Computed values

compound & system & functional & remark & energy relative to the bulk rock salt (Fm-3m) phase and free H2O at 0 K [meV per cation] \\
\hline
a free-standing (100) film of 8 cation layers cut from rock salt (Fm-3m) MgO & 2×2 cell, with 4 H2O taken up on each face per 35 Å² cell & PBEsol on r2SCAN+rVV10 geometries & not checked against measurements & -74.5 \\